transition-state theory on optB88-vdW//r2SCAN+rVV10 run on a-SiO2 (4.1 OH/nm²), reaction O-[C3H9Si]* + MoCp2H2 → O-MoH(C5H5)2* + [C3H9Si]H (MoCp2H2 = bis(cyclopentadienyl)dihydridomolybdenum) at a full inhibitor layer of (dimethylamino)trimethylsilane (bound by SiMe3(NMe2) + H* → SiC3H9* + C2H7N; 2.8 per nm²), less one molecule per cell,, lateral cell area 1.45 nm², under 10 Pa of gas (remark: not checked against measurements; from a constrained structure, not a true saddle; one patch of a glass that a learned potential made; the slab has a lower form; with estimated vibrations) finished: log10(k/s⁻¹) from the adsorbed state at 250 °C = -17.5